Calculated properties

NbW5 (Cmmm), interstitial O; revTPSS; binding energy of one added O atom 0.22 eV; volume that one added O atom takes up 9.2 Å³; change of the cell's net moment with one O atom added 0.00 μB
Ca2Fe7O11 (C2/m), (110) surface; r2SCAN; adsorption energy of H2O on a metal or metalloid ion -1.30 eV; adsorption energy of NH3 on a metal or metalloid ion -1.13 eV; adsorption energy of H2O on a metal or metalloid ion less that of NH3 -0.16 eV
monoclinic CuMnInSe3 (Cm), neutral selenium vacancy (V_Se); r2SCAN+rVV10; change of the net moment by a vacancy 0.00 μB
orthorhombic FeNiP (Pnma); r2SCAN; formation energy -0.44 eV per atom